First-principles data

O-deficient orthorhombic Pca2_1 Hf0.5Zr0.5O2 with uncompensated vacancies on 3.12% of the O sites (σ = 0, Hf16Zr16O62 SQS (one configuration), monodomain, direction 1 = longest axis, direction 3 = +P defined from the fluorite structure) was studied in HSE06 hybrid DFT (remark: not checked against measurements), where its d33 piezoelectric coefficient equals -2.8 pm/V, its d31 piezoelectric coefficient equals -3.1 pm/V, its d32 piezoelectric coefficient equals -1.9 pm/V, its d15 piezoelectric coefficient equals -3.1 pm/V, its d24 piezoelectric coefficient equals 6.2 pm/V and its substrate-clamped piezoelectric response d33,f along c equals -4.29 pm/V. Within r2SCAN+rVV10, wz-AlN:Mg,Sn with 4.17% Mg and 4.17% Sn as percentages of all cation sites (no applied stress, one SQS realization with cell contents Al44Mg2Sn2N48, uniformly poled (one domain)) (remark: this method missed its lab check) is found to have a d33 piezoelectric coefficient of 5.6 pm/V, a d31 piezoelectric coefficient of -2.3 pm/V, a d15 piezoelectric coefficient of -2.9 pm/V and a substrate-clamped piezoelectric response d33,f along c of 4.22 pm/V. wurtzite-structure GaN with an overall cation-site Sc fraction of 16.7% and the dopants filling adjacent cation layers along c in turn (fully relaxed Ga40Sc8N48 supercell, single-domain) was studied in r2SCAN meta-GGA (remark: the same calculation in r2SCAN+rVV10 missed its lab check), where its d33 piezoelectric coefficient equals 3.4 pm/V, its d31 piezoelectric coefficient equals -1.6 pm/V, its d15 piezoelectric coefficient equals -4.3 pm/V and its substrate-clamped piezoelectric response d33,f along c equals 2.37 pm/V. Within HSE06 hybrid DFT, Ga0.75Sc0.25N (wurtzite), B content 16.7% of cation sites (no applied stress, one SQS realization with cell contents Ga28Sc12B8N48, uniformly poled (one domain)) (remark: the same calculation in r2SCAN+rVV10 missed its lab check) is found to have a d33 piezoelectric coefficient of 8.9 pm/V, a d31 piezoelectric coefficient of -3.7 pm/V, a d15 piezoelectric coefficient of -2.3 pm/V and a substrate-clamped piezoelectric response d33,f along c of 5.54 pm/V. AlN (wurtzite), Ga content 50% of cation sites (no applied stress, one SQS realization with cell contents Al24Ga24N48, uniformly poled (one domain)) was studied in HSE06 hybrid DFT (remark: the same calculation in r2SCAN+rVV10 missed its lab check), where its d33 piezoelectric coefficient equals 3.5 pm/V, its d31 piezoelectric coefficient equals -1.6 pm/V, its d15 piezoelectric coefficient equals -3.0 pm/V and its substrate-clamped piezoelectric response d33,f along c equals 2.71 pm/V. wz-AlN:Sr,Si with 4.17% Sr and 4.17% Si as percentages of all cation sites (no applied stress, one SQS realization with cell contents Al44Sr2Si2N48, uniformly poled (one domain)) was studied in r2SCAN+rVV10 (remark: this method missed its lab check), where its d33 piezoelectric coefficient equals 5.4 pm/V, its d31 piezoelectric coefficient equals -2.2 pm/V, its d15 piezoelectric coefficient equals -3.4 pm/V and its substrate-clamped piezoelectric response d33,f along c equals 4.13 pm/V. Within r2SCAN meta-GGA, wz-GaN:Be,Hf with 25% Be and 25% Hf as percentages of all cation sites (no applied stress, one SQS realization with cell contents Ga24Be12Hf12N48, uniformly poled (one domain)) (remark: the same calculation in r2SCAN+rVV10 missed its lab check) is found to have a d33 piezoelectric coefficient of 10.5 pm/V, a d31 piezoelectric coefficient of -3.6 pm/V, a d15 piezoelectric coefficient of -0.2 pm/V and a substrate-clamped piezoelectric response d33,f along c of 7.27 pm/V. vacancy-compensated Cd-doped Pca2₁ HfO2, Cd on 3.12% of cation sites and vacancies on 1.56% of O sites (σ = 0, Hf31CdO63 SQS (one configuration), monodomain, direction 1 = longest axis, direction 3 = +P defined from the fluorite structure) was studied in HSE06 hybrid DFT (remark: not checked against measurements), where its d33 piezoelectric coefficient equals -1.3 pm/V, its d31 piezoelectric coefficient equals -3.5 pm/V, its d32 piezoelectric coefficient equals -1.8 pm/V, its d15 piezoelectric coefficient equals -3.1 pm/V, its d24 piezoelectric coefficient equals 5.4 pm/V and its substrate-clamped piezoelectric response d33,f along c equals -2.83 pm/V.